When [Co(C₆H₄O₂)₂]2- in aqueous media (tetrahedral, quartet, ligand bound by 4 phenolic O; ligand, in any protonation state: catecholate) is calculated with B3LYP-D4/C-PCM with 12 explicit outer waters, the mean bond length from Co to the ligand's phenolic O is 1.986 Å, the no. of H-bonds donated to outer H₂O is 0.00 and the number of H-bonds accepted by the solute from the outer waters is 8.